Calculated properties

DFT (r2SCAN) predicts that B at the Σ11 (332)[1-10] symmetric tilt grain boundary in bcc W (interstitial, 4.25 solute atoms per nm²) has a shortest B–W interatomic distance of 2.18 Å, a q_Bader(B solute) of -1.11 e and an increase in normal expansion over the pure, solute-free grain boundary of 0.30 Å.